the reaction COOH* → CO* + OH* on Co/Si-terminated CoSi2(110) by rev-vdW-DF2 (remark: not checked against measurements) → reaction energy (each species adsorbed separately) -1.11 eV
tungsten carbide (W$_{2}$C) (P$\bar{3}$1m), Ni impurity, rich limits set by the pure elements or spontaneous vacancies, ignoring other compounds by PBEsol on r2SCAN geometries (remark: not checked against measurements) → equilibrium activation energy of diffusion as an interstitial, from its most stable site (W-rich) 3.85 eV, equilibrium activation energy of diffusion as an interstitial, from its most stable site (C-rich) 3.96 eV
bare Co(0001) surface, reaction Mo(MeCp)(CO)2(NO) → O* + C8H7MoNO2* (Mo(MeCp)(CO)2(NO) = dicarbonyl(methylcyclopentadienyl)(nitrosyl)molybdenum), 0.84 nm² cell, gas at 10 Pa by transition-state theory on r2SCAN+rVV10 (remark: this method missed its lab check on sticking probabilities; other bonds change too; with estimated vibrations) → Arrhenius activation energy of the reaction from the adsorbed state (250 °C) 0.56 eV, log10 of the prefactor of the reaction from the adsorbed state in s⁻¹ (250 °C) 13.1, log10 of the rate constant of the reaction from the adsorbed state in s⁻¹ (250 °C) 7.7, log10 of the reverse rate constant in s⁻¹ (250 °C) -14.2, log10 of the reaction probability per collision (250 °C) 0.0
A-type La$_{2}$O$_{3}$, Mn on the La site, in its lowest form at each charge by HSE06 (remark: not checked against measurements) → transition level above valence band (0/-1) 2.28 eV, pressure coefficient of the transition level's height above the valence band (0/-1) 17 meV/GPa, pressure coefficient of the transition level's depth below the conduction band (0/-1) -12 meV/GPa
non-crystalline InGaZnO$_{4}$, H atom (neighbours Ga at 1.65 Å (which has 4 O), Zn at 1.70 Å (4 O); nearest O at 2.36 and 2.51 Å) at interstitial H (charge -1; as H on metal; nearest metals Ga at 1.7 Å, Zn at 1.7 Å, Zn at 2.8 Å, Ga at 3.1 Å and Zn at 3.2 Å) by HSE06 on r2SCAN geometries (remark: such values missed their lab check, which had only other elements; a learned potential made the glass; usually not the lowest form at this charge) → quadrupole coupling C_Q of ²H 0.076 MHz, field-gradient asymmetry η 0.28
a-InGaZnO (In:Ga:Zn = 3:1:2), O atom (bonded to 3 In and 1 Zn at 1.93 to 2.25 Å), defect-free, quenched sample 3 by r2SCAN with semicore states (remark: such values missed their lab check; a learned potential made the glass) → quadrupole coupling C_Q of ¹⁷O 2.90 MHz
Cu (Fm$\bar{3}$m), Ru_Cu-C_i pair, 108-site supercell, 4.08 Å apart, sharing 1 host neighbour, C beside 6 Cu by r²SCAN → shortest C-Cu distance 1.89 Å
reaction Cu(P(CH3)3)(acac)(g) + 3 Al(CH3)3(g) → CuAl2(s) + Al(acac)(CH3)2(g) + P(CH3)3(g) + 7/3 CH3CCH(g) + 35/6 H2(g), acac: acetylacetonate by r2SCAN+rVV10//rev-vdW-DF2 (remark: this method missed its lab check, putting depositions too far uphill) → electronic reaction energy 4.35 eV, reaction free energy with each gas at 1 bar (200 °C) 0.40 eV, reaction free energy with each gas at 1 bar (300 °C) -0.22 eV, reaction free energy with each gas at 1 bar (400 °C) -0.85 eV
gas-phase dissociation W(tBu)F5⁻ → W(tBu)F4 + F⁻ by ωB97M-V//ωB97X-D3(BJ) (remark: not checked against measurements) → dissociation energy at 0 K 3.71 eV
boron-doped Si$_{3}$Ge (P-4m2) containing 7.5×10²⁰ cm⁻³ of substitutional B_Ge (6.25% of that sublattice), ordered alloy, periodic array of neutral dopants, at the undoped r2SCAN lattice, no spin-orbit coupling by HSE06 on r2SCAN geometries (remark: not checked against measurements) → number of free holes per dopant 1, computed band gap of the undoped host 0.908 eV
parallel-plate capacitor of wurtzite-type AlN(0001) with both Cu(110) plates grounded, 8 cation planes thick, fcc Cu strained to fit the film, abrupt single-domain model, planes counted from the interface that the polarization points away from by r2SCAN+rVV10 (remark: not checked against measurements) → out-of-plane polar cation-anion offset in cation plane 1 0.55 Å, out-of-plane polar cation-anion offset in cation plane 2 0.57 Å, out-of-plane polar cation-anion offset in cation plane 3 0.57 Å, out-of-plane polar cation-anion offset in cation plane 4 0.57 Å, out-of-plane polar cation-anion offset in cation plane 5 0.57 Å, out-of-plane polar cation-anion offset in cation plane 6 0.57 Å
gas-phase reaction Al(CH3CH(CH2)CH3)2I → Al(CH3CH(CH2)CH3)2 + I by CCSD(T)//PBE0-D3(BJ) (remark: not checked against measurements) → reaction enthalpy at 298 K 368.3 kJ/mol